{"compound": "gas-phase dissociative ionization e⁻ + GaMePh → GaPh + CH3⁺ + 2 e⁻", "method": "B2GP-PLYP-D3(BJ)//ωB97X-D3(BJ)", "remark": "not checked against measurements", "Eth (thermochemical, 0 K) [eV]": 11.13}
{"compound": "amorphous ternary oxide containing indium and zinc in a mole ratio of 1 to 1", "system": "O atom (neighbours Zn at 1.90 Å (which has 4 O), Zn at 1.99 Å (4 O), Zn at 2.01 Å (4 O), Zn at 2.05 Å (4 O); 2.31 Å from the defect) at interstitial H (charge -1; as H on metal; nearest metals Zn at 1.8 Å, In at 1.9 Å, Zn at 2.0 Å, Zn at 3.0 Å and In at 3.1 Å)", "method": "DFT (r2SCAN)", "remark": "such values missed their lab check; a learned potential made the glass; it may ionize in a larger cell; usually not the lowest form at this charge; the sign means little, as η is near 1", "electric quadrupole coupling constant C_Q of the O-17 nucleus [MHz]": -2.33, "electric-field-gradient (EFG) asymmetry η": 0.98}
{"compound": "LaF3(0001)", "system": "ligand transfer F* + AlCl(CH3)2 → Cl* + AlF(CH3)2, which hands Cl to a top La atom (originally bonded to 9 F), 1.33 nm² cell", "method": "ωB97M-V//r²SCAN+rVV10", "remark": "r2SCAN+rVV10 missed its lab check on barriers; a higher saddle may lie on the way; a lower path may exist; the saddle may be that of another motion", "intrinsic activation energy (relative to the adsorbed reactant) [eV]": 0.48, "transition-state energy relative to the separated reactants [eV]": -1.44, "barrier for the reverse step, starting from the adsorbed products [eV]": 1.10, "maximum energy climb along the path through desorption, from any state to a later one [eV]": 2.11}
{"compound": "one Br atom filling a monovacancy 2.2 Å beneath the Rh(111) surface", "method": "rev-vdW-DF2", "remark": "this method missed its lab check on pure metals", "Br_Rh defect formation energy with chemical potentials fixed by gas-phase HBr minus ½ H₂ for Br and the elemental solid for Rh [eV]": 2.96, "impurity segregation energy, E(this site) − E(same site type 4.3 Å deep) [eV]": -0.14}
{"compound": "amorphous InGaZnO₄", "system": "Zn atom (bonded to 5 O; 3.25 Å from the defect) at an O vacancy (charge 0; the missing O was bonded to 2 In, 1 Ga and 1 Zn; nearest metals In at 1.9 Å, Zn at 2.0 Å, Ga at 2.0 Å, In at 2.1 Å and Zn at 3.3 Å)", "method": "HSE06 on r²SCAN geometries", "remark": "such values missed their lab check; a learned potential made the glass", "C_Q(⁶⁷Zn) [MHz]": 17.7}
{"compound": "amorphous indium gallium zinc oxide with an atomic ratio of In:Ga:Zn = 5:1:6", "system": "In atom (bonded to 6 O; 3.50 Å from the defect) at an O vacancy holding two H (charge 0; as two H on metals; the missing O was bonded to 1 In and 3 Zn; nearest metals Zn at 1.9 Å, Zn at 1.9 Å, In at 2.1 Å, Zn at 2.2 Å and In at 3.6 Å)", "method": "HSE06 on r²SCAN geometries", "remark": "such values missed their lab check, which had only other elements; a learned potential made the glass", "C_Q(¹¹⁵In) [MHz]": -171}
{"compound": "amorphous Ga₂O₃", "system": "O atom (bonded to 3 Ga at 1.83 to 1.99 Å) (the 2nd highest in coupling of 3 such), defect-free, melt-quenched sample 2", "method": "LAK on r²SCAN geometries", "remark": "such values missed their lab check; a learned potential made the glass", "electric quadrupole coupling constant C_Q of the O-17 nucleus [MHz]": 5.37}
{"compound": "originally bare (0001) face of alpha-Al₂O₃ after uptake of 15.3 HF molecules per square nanometer", "system": "reaction HF(g) → HF(surface, split or whole), periodic surface cell, 1.37 nm² in area", "method": "HSE06//r²SCAN+rVV10", "remark": "not checked against measurements; a rebuilt layer, which a real surface needn't reach", "average reaction energy from zero to this coverage [eV]": -1.42, "ΔEr averaged over the coverage interval starting at 10.2 nm⁻² and ending at this coverage [eV]": -0.91}